First-principles data

Compound & Symmetry & System & Theory & Remark & Result \\
\hline
Al3Sc & Pm-3m & free-standing 1.02 nm thick (100) film, 5 atomic layers, both faces Al-terminated & DFT-r2SCAN & this method missed its lab check on elements' work functions & workfunction ϕ 4.39 eV \\
cubic yttria & Ia3̄ & O-site vacancy, charge -1, spin 1/2, about C1 symmetry, nucleus: O with 4 Y at 2.21 to 2.29 Å, 4.54 Å from the atom with the most spin & DFT-HSE06 & - & smallest-magnitude principal value of the ¹⁷O hyperfine tensor -7.71 MHz; intermediate-magnitude principal value of the ¹⁷O hyperfine tensor -7.92 MHz; ¹⁷O principal hyperfine coupling constant (largest in magnitude) -15.2 MHz; A_iso^core(¹⁷O) 1.49 MHz \\
LuSi (lutetium monosilicide) & Cmcm & r2SCAN cell and atomic positions, with b > a > c & DFT-r2SCAN & - & Sharvin conductance per unit area through the (111) plane 0.573 ×10¹⁵ S/m² \\
gaseous Rh(Me-amd)2 & - & name: bis(N,N'-dimethylacetamidinato)rhodium & PBE0-D3(BJ)//ωB97X-D3(BJ) & not checked against measurements; a ground state's spin is unsure & AIE 6.20 eV \\
N-for-S substitution in a freestanding 1T-phase SnS₂ monolayer & - & - & rev-vdW-DF2 & not checked against measurements & E_f (q = 0) relative to N₂ gas and α-S 2.77 eV \\
gaseous Ir(thd) & - & name: (2,2,6,6-tetramethyl-3,5-heptanedionato)iridium & ωB97M-V//ωB97X-D3(BJ) & not checked against measurements & vertical IP 6.60 eV; AIE 6.58 eV; vertical electron affinity 0.25 eV \\
amorphous In-Ga-Zn oxide (In:Ga:Zn = 1:3:2) & - & Zn atom (bonded to 2 O and 1 H; to 3 O without the defect; 1.51 Å from the defect) at an O vacancy holding one H (charge -1; as H on metal; the missing O was bonded to 1 In, 1 Ga and 1 Zn; nearest metals Zn at 1.5 Å, Ga at 1.6 Å, In at 2.4 Å, Ga at 3.1 Å and Zn at 3.3 Å) & DFT-r2SCAN & such values missed their lab check; a learned potential made the glass; the structure isn't a minimum in HSE06; metals trap two of the electrons, and in HSE06 such forms are almost never as stable as charge +1; the sign means little, as η is near 1 & ⁶⁷Zn NQCC (C_Q) -16.7 MHz; electric-field-gradient (EFG) asymmetry η 0.94 \\
monoclinic ZrO2 & P21/c & Rh on Zr's site, net spin 2 μB at charge +1 and 1 μB at charge 0 & DFT-HSE06 & the host also self-traps holes; such barriers missed their lab check, and real ones can be far lower & classical activation energy for hole capture at charge 0, from the CC diagram 0.03 eV; hole capture barrier from Marcus theory (initial charge state 0) 0.01 eV \\
amorphous oxide of In and Ga in the atomic ratio 2:1 & - & O vacancy (charge +1; the missing O was bonded to 3 In and 1 Ga; nearest metals In at 1.9 Å, In at 2.1 Å, Ga at 2.2 Å, In at 2.7 Å and Ga at 3.3 Å) & DFT-HSE06 & not checked against measurements; a learned potential made the glass & E(q) − [E(q+1) + E(q−1)]/2 (positive means charge state q is never stable) 0.83 eV \\
dried non-crystalline SiO₂ with strained, surface-exposed Si and free OH at an areal density of 1.4 nm⁻² & - & C atom (bonded to 2 H, O and C) of intact adsorbed EtOH, areal coverage of 0.69 per square nanometer & r2SCAN ΔSCF on r2SCAN+rVV10 geometries & its lab check passed, but had no case like this; one small patch, and a learned potential made the glass; the surface is metastable, as it has a lower form & BE(C 1s) relative to E_vac of the surface prior to adsorption (single-line experimental calibration) 293.60 eV \\
beta-silicon nitride & - & substitutional Pd on the Si site, total magnetic moment 1 μB for q = -3 and 0 μB for q = -4 & DFT-r2SCAN & an unsure charge correction; such values missed their lab check & relaxation energy in charge state -3, from the equilibrium geometry of charge state -4 1.03 eV; Huang–Rhys factor on the q = -3 potential energy surface, starting from the q = -4 structure 34; effective vibrational quantum ħΩ at charge -3 along the generalized coordinate Q between charge states -3 and -4 26 meV; relaxation energy in charge state -4, from the equilibrium geometry of charge state -3 0.99 eV; Huang–Rhys factor on the q = -4 potential energy surface, starting from the q = -3 structure 32; effective vibrational quantum ħΩ at charge -4 along the generalized coordinate Q between charge states -3 and -4 25 meV \\
lithium–platinum neutral-atom pair in isolation & - & lowest-lying state found, classical elastic scattering, repulsive part of the interaction, vs. relative kinetic energy & scalar-relativistic r2SCAN & not checked against measurements & transport cross section at 100 eV 2.08 Å²; transport cross section at 300 eV 1.16 Å²; transport cross section at 1000 eV 0.533 Å²; transport cross section at 3000 eV 0.227 Å² \\